Q: What does HSE06 on r2SCAN geometries give for an O atom (neighbours Ga at 1.95 Å (which has 5 O), Zn at 2.04 Å (4 O), In at 2.25 Å (5 O), In at 2.42 Å (6 O); 2.68 Å from the defect) at an O vacancy (charge +1; the missing O was bonded to 3 In and 1 Zn; nearest metals In at 2.1 Å, Zn at 2.2 Å, In at 2.6 Å, In at 3.1 Å and In at 3.3 Å) in amorphous InGaZnO4 (cooled at 3 K/ps) (remark: not checked against measurements; a learned potential made the glass; it may ionize in a larger cell; this form is never the stable one in HSE06)?
A: The isotropic ¹⁷O hyperfine coupling is -105 MHz, the principal ¹⁷O hyperfine value (smallest in size) is -98.0 MHz, the principal ¹⁷O hyperfine value (middle in size) is -99.0 MHz and the principal ¹⁷O hyperfine value (largest in size) is -117 MHz.